Within HSE06, the (10-11) surface of RhPt [R-3m] (7.0 Å film) is found to have a calculated bandgap of 0.0 eV.

the Ag₃CaGa₃ (010) surface [P2₁/m, #11] (8.7 Å thin film) was studied in HSE06, where its calculated bandgap equals 0.0 eV.

Within r2SCAN+rVV10, the CoO₄V (001) surface [C2/m, #12] (5.9 Å thin film) is found to have a calculated bandgap of 0.0 eV.

TiMo3 [Immm] was studied in WC, where its calculated bandgap equals 0.0 eV.

Within r2SCAN, the NbNiRh (010) surface [Amm2, #38] (7.2 Å thin film) is found to have a calculated bandgap of 0.0 eV.

In the lab, bulk RhTi2 (phase not stated) shows a band gap of 0 eV (a metal, no gap). Within vdW-DF-cx, the RhTi₂ (110) surface [I4/mmm, #139] (8.6 Å thin film) is found to have a calculated bandgap of 0.0 eV.

Within r2SCAN, CuNi₃PdSc [R3m, #160] is found to have a calculated bandgap of 0.0 eV.

Within HISS, Au₃Ca₂Pd₂ [C2/m, #12] is found to have a calculated bandgap of 0.0 eV.

the Al₃GaInSb₅ (112̄0) surface [R3m, #160] (8.8 Å thin film) was studied in HSE06, where its calculated bandgap equals 1.3 eV.

The (0001) surface of CoPt2Al4 [R-3m] (20.3 Å film) was studied in r2SCAN, where its calculated bandgap equals 0.0 eV.

The (100) surface of KNaGdTaO5 [P4/nmm] (8.5 Å film) was studied in HISS, where its calculated bandgap equals 4.7 eV.

the Ca₃N₃Ta (001) surface [Cmcm, #63] (7.6 Å thin film) was studied in HISS, where its calculated bandgap equals 0.5 eV.